Simulation summary

Ti$_{2}$Cr$_{2}$C$_{3}$ (R$\bar{3}$m), (10$\bar{1}$1) surface plane, 12.7 Å film
functional: DFT (PBEsol)
near-Fermi-level density of states (DOS, window half-width ≈ 0.2 eV): 0.716 states/eV per atom
spin polarisation in the vicinity of the Fermi level: -0.05 %
maximum spin magnetic moment on a single atom: 0.697 μ_B